Calculated properties

[r2SCAN+U] manganite (MnO(OH)): hole mass (at 33° from the normal to the bc plane) = 3.0 m_e, hole mass (along b) = 3.5 m_e
[r2SCAN+rVV10] monoclinic TiTaSe4 (space group C2/m): resistivity times mean free path along worst axis = 165 ×10⁻¹⁶ Ω m²